Simulation summary

formula	symmetry	case	method	magnetization M [μB per atom]
(010) BrMnS2Sb surface	No. 12	slab thickness = 5.7 Å	PBEsol	0.9